Computed values

According to rev-vdW-DF2, HCN(ads) → CH(ads) + N(ads) on Ru(0001) at a F precoverage of 7.9 nm⁻² (cell cross-section 1.02 nm^2) (remark: not checked against measurements) has a reaction energy (each species adsorbed separately) of -1.29 eV.